Computed values

formula	symmetry	case	observed	theory	remark	result
stannite Cu2CdSnS4	I-42m	P substituting for S, 1 in 16	-	PET-OMAD-S (machine-learned potential)	-	ΔE_sub 1.03 eV
(11-20)-oriented rhombohedral Bi surface	-	6.9-Å-thick slab	-	DFT-PBEsol	-	ionization potential 4.37 eV
LiAlH4	P-43m	(110) surface, 14.2 Å film	-	DFT-PBEsol	-	conduction band minimum below the vacuum level 3.48 eV
rhombohedral CoSi2	R-3m	Pd(Co), -1% biaxial strain in the (111) plane, 1/8 doping	-	SCAN	doubtful: it includes the strain energy of another functional's geometry	ΔE_sub 0.47 eV
(100)-oriented tetragonal LaSbTe surface	P4/nmm	6.6-Å-thick slab	-	DFT-PBEsol	doubtful: it includes the strain energy of another functional's geometry	surface energy 1.04 J m⁻²
monoclinic Mn5O8	C2/m	W(Mn) (site 1 of 3), 1/10 substitution	-	DFT-HSE06	-	theoretical widest DOS gap near the Fermi level EF 0.998 eV; theoretical electronic gap between occupied and empty levels 0.998 eV; total spin moment per cell 9 Bohr magnetons; largest on-site spin moment 3.903 Bohr magnetons
monoclinic InTaS2Se2	Pm	two-dimensional (2D) nanosheet, 2-layer slab	-	PET-OMAD-S+D3(BJ) (machine-learned potential)	-	cleavage energy 0.73 J m⁻²
BeGeAs2	R3m	(11-20) surface, 5.7 Å film	-	PET-MAD-S 1.6 (machine-learned potential)	-	surface energy 0.88 J m⁻²
(0001)-oriented β-Si3N4 surface	-	5.9-Å-thick slab	Si3N4 (amorphous): electron affinity = 2 eV	PBE+D3(BJ)	-	conduction band minimum below the vacuum level 3.83 eV
triclinic ordered ZrBr2.5Cl1.5	P1	-	-	PBE+D3(BJ)	doubtful	hole effective mass mh* harmonically averaged over directions 1.610 mₑ
monoclinic ordered Zr0.5Ti0.5O2	C2/m	Nb(Ti), 1/6 substitution	-	SevenNet-0 (machine-learned potential)	-	ΔE_sub 1.28 eV
(11-20)-oriented rhombohedral ordered Sn0.25Si0.25Ge0.5 surface	R3m	8.4 Å thick hydrogen-passivated film	-	DFT-PBE	-	conduction band minimum below the vacuum level 3.63 eV